## Fe2BiNbO6 in R3
hybrid DFT (HSE06) results
net magnetization: 0.80 μ_B/atom

## Cs2MoOBr5 in I4mm, +3% biaxial strain in the (001) plane
DFT (r2SCAN) results
net magnetization: 0.11 μ_B/atom

## ordered VSe1.5Te0.5 in P-6m2, constrained to the Mo2Se3Te lattice
PBEsol+SOC results
net magnetization: 0.32 μ_B/atom

## Y3Co2Ga in P4/mmm, -2.25% biaxial strain in the (001) plane
DFT (r2SCAN) results
net magnetization: 0.21 μ_B/atom

## Ti2Ag5Au in Cmmm
DFT-LDA results
net magnetization: 0.08 μ_B/atom

## KTiF2BrCl in I4/mmm
BLYP results
net magnetization: 0.17 μ_B/atom

## TaCo2Al in Fm-3m
TPSS results
net magnetization: 0.50 μ_B/atom
expt.: saturation moment per atom = 0.375 μB (L2_1)

## Sr2FeO2F2 in I4/mmm, uniaxially strained by -2.4% along [110]
TM results
net magnetization: 0.49 μ_B/atom

## Mn2GaBi3 in P-4m2
DFT (r2SCAN) results
net magnetization: 1.23 μ_B/atom

## V3MoSe2Te6 in P3m1
SCAN results
net magnetization: 0.26 μ_B/atom

## MnCoNiCd in F-43m
DFT (PBEsol) results
net magnetization: 1.11 μ_B/atom

## FeIn in P4/mmm
DFT (PBEsol) results
net magnetization: 1.01 μ_B/atom